* wurtzite ZnO [P63mc], V_Zn-S_O, charge +1, spin 1/2, about C1 symmetry, nucleus: O with 4 Zn at 1.93 to 2.01 Å, 3.7 Å from the atom with the most spin: HSE06 principal ¹⁷O hyperfine value (smallest in size) -3.47 MHz, principal ¹⁷O hyperfine value (middle in size) -3.53 MHz, principal ¹⁷O hyperfine value (largest in size) -14.2 MHz, core-polarization part of the isotropic ¹⁷O hyperfine coupling 2.92 MHz
* o-HfO2 [Pca21], Lu_Hf, charge +1, spin 1, about C1 symmetry, nucleus: O with 2 Hf at 2.12 to 2.16 Å, 1 Lu at 2.35 Å and 1 O at 2.36 Å, with the most spin: HSE06 (remark: a lower, rearranged state exists; the electron may be partly the host's own) principal ¹⁷O hyperfine value (smallest in size) 24.0 MHz, principal ¹⁷O hyperfine value (middle in size) 24.8 MHz, principal ¹⁷O hyperfine value (largest in size) -125 MHz, core-polarization part of the isotropic ¹⁷O hyperfine coupling 42.7 MHz
* α-quartz SiO2, P_Si-Ga_Si, charge +1, spin 1/2, about C1 symmetry, nucleus: O with 2 Si at 1.59 to 1.64 Å, 2.59 Å from the atom with the most spin: HSE06 (remark: HSE06, which gave the structure, may spread the hole too far) principal ¹⁷O hyperfine value (smallest in size) 5.39 MHz, principal ¹⁷O hyperfine value (middle in size) 5.68 MHz, principal ¹⁷O hyperfine value (largest in size) -15.1 MHz, core-polarization part of the isotropic ¹⁷O hyperfine coupling 5.50 MHz
* β-Ga2O3 [C2/m], Be on Ga's site next to Li on Ga's site, charge -2, spin 1/2, on the Ga site with 4 O at a mean 1.84 Å and the Ga site with 6 O at a mean 2.00 Å, about C1 symmetry, nucleus: O with 1 Be at 1.69 Å, 1 Ga at 1.88 Å and 1 Li at 2.26 Å, with the most spin: HSE06 principal ¹⁷O hyperfine value (smallest in size) 75.9 MHz, principal ¹⁷O hyperfine value (middle in size) 78.8 MHz, principal ¹⁷O hyperfine value (largest in size) -318 MHz, core-polarization part of the isotropic ¹⁷O hyperfine coupling 112 MHz
* ordered Hf0.5Zr0.5O2 [Pc], F_O-F_O, polar orthorhombic phase, Hf and Zr in alternate (001) planes, charge +1, spin 1/2, on the O site with 1 Hf and 2 Zr at a mean 2.11 Å and the O site with 2 Hf and 1 Zr at a mean 2.11 Å, about C1 symmetry, nucleus: O with 2 Zr at 2.13 to 2.14 Å and 2 Hf at 2.13 to 2.28 Å, 2.13 Å from the atom with the most spin: HSE06 (remark: this charge is never the stable one) principal ¹⁷O hyperfine value (smallest in size) 3.73 MHz, principal ¹⁷O hyperfine value (middle in size) 5.08 MHz, principal ¹⁷O hyperfine value (largest in size) -14.1 MHz, core-polarization part of the isotropic ¹⁷O hyperfine coupling 3.30 MHz
* MgO [Fm-3m], Zr on Mg's site, charge +1, spin 1/2, about D4h symmetry, nucleus: O with 1 Zr at 2.10 Å and 5 Mg at 2.13 to 2.17 Å, 2.1 Å from the atom with the most spin, mean of 2 alike: HSE06 principal ¹⁷O hyperfine value (smallest in size) 0.53 MHz, principal ¹⁷O hyperfine value (middle in size) 2.50 MHz, principal ¹⁷O hyperfine value (largest in size) 2.50 MHz, core-polarization part of the isotropic ¹⁷O hyperfine coupling -1.29 MHz
* sapphire (Al2O3), Zr_Al-Zr_Al, charge +1, spin 1/2, about D3 symmetry, nucleus: O with 3 Al at 1.85 to 2.00 Å and 1 Zr at 2.02 Å, 2.02 Å from the atom with the most spin, mean of 6 alike: HSE06 principal ¹⁷O hyperfine value (smallest in size) -0.12 MHz, principal ¹⁷O hyperfine value (middle in size) 0.14 MHz, principal ¹⁷O hyperfine value (largest in size) -6.12 MHz, core-polarization part of the isotropic ¹⁷O hyperfine coupling 0.97 MHz
* hexagonal La2O3 [P-3m1], Hf on La's site next to interstitial O, charge +2, spin 1/2, about C1 symmetry, nucleus: O with 1 Hf at 2.05 Å and 3 La at 2.43 to 3.03 Å, 2.43 Å from the atom with the most spin: HSE06 principal ¹⁷O hyperfine value (smallest in size) -1.64 MHz, principal ¹⁷O hyperfine value (middle in size) -2.85 MHz, principal ¹⁷O hyperfine value (largest in size) -126 MHz, core-polarization part of the isotropic ¹⁷O hyperfine coupling 35.9 MHz
* cubic In2O3, Mg_In-Mg_In, charge -1, spin 1/2, on the In site with 6 O at a mean 2.18 Å and the In site with 6 O at a mean 2.19 Å, about C1 symmetry, nucleus: O with 3 In at 2.14 to 2.20 Å and 1 Mg at 2.18 Å, 2.8 Å from the atom with the most spin: HSE06 (remark: this charge is never the stable one) principal ¹⁷O hyperfine value (smallest in size) 2.30 MHz, principal ¹⁷O hyperfine value (middle in size) 2.55 MHz, principal ¹⁷O hyperfine value (largest in size) -18.9 MHz, core-polarization part of the isotropic ¹⁷O hyperfine coupling 5.86 MHz
* monoclinic ZrO2, N_O-Ge_Zr, charge 0, spin 1/2, on the O site with 3 Zr at a mean 2.09 Å, about C1 symmetry, nucleus: O with 3 Zr at 2.03 to 2.17 Å, 3.01 Å from the atom with the most spin: HSE06 (remark: this charge is never the stable one) principal ¹⁷O hyperfine value (smallest in size) -1.17 MHz, principal ¹⁷O hyperfine value (middle in size) -1.42 MHz, principal ¹⁷O hyperfine value (largest in size) -10.4 MHz, core-polarization part of the isotropic ¹⁷O hyperfine coupling 2.40 MHz
* cubic Y2O3 [Ia-3], Al on Y's site next to Si on Y's site, charge 0, spin 1/2, on the Y site with 6 O at a mean 2.28 Å and the Y site with 6 O at a mean 2.28 Å, about C1 symmetry, nucleus: O with 4 Y at 2.22 to 2.37 Å, 2.37 Å from the atom with the most spin: HSE06 (remark: this charge is never the stable one) principal ¹⁷O hyperfine value (smallest in size) -13.6 MHz, principal ¹⁷O hyperfine value (middle in size) -14.0 MHz, principal ¹⁷O hyperfine value (largest in size) -22.8 MHz, core-polarization part of the isotropic ¹⁷O hyperfine coupling 1.89 MHz
* rutile TiO2, H_i-Al_Ti, charge +1, spin 1/2, about C1 symmetry, nucleus: O with 1 Al at 1.94 Å and 2 Ti at 2.14 to 2.16 Å, with the most spin: HSE06 principal ¹⁷O hyperfine value (smallest in size) 76.5 MHz, principal ¹⁷O hyperfine value (middle in size) 77.6 MHz, principal ¹⁷O hyperfine value (largest in size) -313 MHz, core-polarization part of the isotropic ¹⁷O hyperfine coupling 111 MHz